Calculated properties

Q: What does r2SCAN+rVV10 give for the etch step (*O)2SiF2 + H2O(g) → (*O)SiF2(OH) + *OH (H2O breaking the Si-O back bond; once the site has reacted with 1 HF) on a-SiO2 (1.4 free OH nm⁻²) (Si center, neighbors before reaction F (1.58 Å), F (1.58 Å), O (1.59 Å) and O (1.61 Å), scission of the 1.61 Å bond, 1.45 nm² cell) (remark: one patch of a glass that a learned potential made; one site of one small amorphous model; the surface is metastable, as it has a lower form)?
A: The outward dipole moment of the cell with the products adsorbed, relative to the unreacted surface is -0.30 e Å.

Q: What does r2SCAN+rVV10 give for the reaction Br* + H* → HBr(g) (recombinative desorption) at two neighbouring top atoms (Si-Br and Si-H) on otherwise H-terminated Si(111) (1.15 nm² surface cell)?
A: The reaction-induced change in the cell's outward surface dipole, with any gaseous byproduct removed, relative to the surface before the step is 0.10 e Å.

Q: What does r2SCAN+rVV10 give for the etch step H(g) → H (on the site's neighbour Si), with the surface's Ge-Si parted (the first reaction of H• near the Ge-Si back bond of (*Si)2(*SiCl)GeCl) on Si0.5Ge0.5(100)-(2×1):Cl (one Cl per dimer atom) (near the site: one Si that starts bonded to Si at 2.34, Ge at 2.39, Ge at 2.40 and Ge at 2.40 Å, 1.22 nm² cell) (remark: one random arrangement of the alloy; the saddle may be that of another motion)?
A: The change in outward dipole moment per cell from the initial surface to the transition state is -0.01 e Å, the Hirshfeld charge of the reacting Si in the TS is 0.00 e and the Hirshfeld charge of the reacting H in the TS is -0.03 e.